First-principles data

TiCu (No. 187), -2.4% biaxial strain in the (0001) plane, other dimensions held by PBEsol → lowest zone-center optical phonon frequency (negative if imaginary) 125.0 cm⁻¹
NbP (No. 109), +1.5% biaxial strain in the (110) plane by SevenNet-0 (machine-learned potential) → lowest zone-center optical phonon frequency (negative if imaginary) 120.0 cm⁻¹
ordered Si₀.₅Ge₀.₅ (No. 119), -0.8% biaxial strain in the (001) plane by PBEsol → lowest zone-center optical phonon frequency (negative if imaginary) 81.38 cm⁻¹
La₂O₃ (No. 164), +2.4% biaxial strain in the (10-10) plane by LDA → lowest zone-center optical phonon frequency (negative if imaginary) 104.0 cm⁻¹